Computed values

According to r2SCAN, the potassium lanthanum telluride KLaTe2 in R-3m has a theoretical density of 4.58 g/cc and a cohesive energy per atom of 4.10 eV atom⁻¹.
According to r2SCAN, the magnesium cadmium sulfide MgCdS2 in R-3m has a theoretical density of 4.40 g/cc, an energy above the lowest-energy combination of other phases of 62 meV/atom and a cohesive energy per atom of 3.35 eV atom⁻¹.
According to r²SCAN+rVV10, the magnesium aluminum tin antimonide MgAl2SnSb4 in I-4 has a theoretical density of 4.50 g/cc, an energy above the lowest-energy combination of other phases of 21 meV/atom and a cohesive energy per atom of 3.20 eV atom⁻¹.
At the r2SCAN level, KBaVO3(SeO3) in Pbcm shows a theoretical density of 3.82 g/cc, an energy above the lowest-energy combination of other phases of 34 meV/atom and a cohesive energy per atom of 4.98 eV atom⁻¹.
According to SCAN, Sr2ZrGeO6 in I4/m has a theoretical density of 5.84 g/cc.
At the r²SCAN+rVV10 level, Mg7Zn8AlOF31 in Cm shows a theoretical density of 4.16 g/cc, an energy above the lowest-energy combination of other phases of 27 meV/atom and a cohesive energy per atom of 4.46 eV atom⁻¹.
According to r2SCAN, Al35Si2P35 in P3m1 has a theoretical density of 2.34 g/cc, an energy above the lowest-energy combination of other phases of 24 meV/atom and a cohesive energy per atom of 4.22 eV atom⁻¹.
According to r²SCAN+U, scheelite-type PuGeO4 has a theoretical density of 8.86 g/cc and an energy above the lowest-energy combination of other phases of 33 meV/atom.
At the r2SCAN level, BaCH4 in Pnma shows a theoretical density of 3.44 g/cc, an energy above the lowest-energy combination of other phases of 102 meV/atom and a cohesive energy per atom of 3.49 eV atom⁻¹.
According to r2SCAN, the barium copper hafnium telluride Ba2Cu2HfTe5 in C2/m has a theoretical density of 6.62 g/cc, an energy above the lowest-energy combination of other phases of 45 meV/atom and a cohesive energy per atom of 4.10 eV atom⁻¹.
According to r2SCAN, MgZr3C2N2 in R-3m has a theoretical density of 5.91 g/cc, an energy above the lowest-energy combination of other phases of 51 meV/atom, a cohesive energy per atom of 6.71 eV atom⁻¹ and an electronic density of states at the Fermi level N(EF) of 0.09 per eV per atom.
At the r2SCAN level, Li18Cd11Sn9AsHS39 in P1 shows a theoretical density of 3.43 g/cc, an energy above the lowest-energy combination of other phases of 29 meV/atom and a cohesive energy per atom of 3.35 eV atom⁻¹.
At the r2SCAN level, CsZr6C4Bi3 in R-3m shows a theoretical density of 7.20 g/cc, an energy above the lowest-energy combination of other phases of -45 meV/atom, a cohesive energy per atom of 6.01 eV atom⁻¹ and an electronic density of states at the Fermi level N(EF) of 0.15 per eV per atom.
According to r²SCAN+rVV10, the mercury selenide HgSe in P1 (spin polarization neglected) has a theoretical density of 7.85 g/cc and a cohesive energy per atom of 1.92 eV atom⁻¹. Experimentally, HgSe (F-43m) has a cohesive energy of 1.82 eV per atom (298 K). Experimentally, HgSe (sphalerite, F-43m) has a density of 8.25 g/cm³.
At the r2SCAN level, the titanium gold carbide Ti4Au5C3 in Pmmn shows a theoretical density of 12.02 g/cc, an energy above the lowest-energy combination of other phases of 39 meV/atom, a cohesive energy per atom of 5.47 eV atom⁻¹ and an electronic density of states at the Fermi level N(EF) of 0.28 per eV per atom.
According to r2SCAN, SrSi2S5 in R-3c has a theoretical density of 2.65 g/cc, an energy above the lowest-energy combination of other phases of -6 meV/atom and a cohesive energy per atom of 4.47 eV atom⁻¹.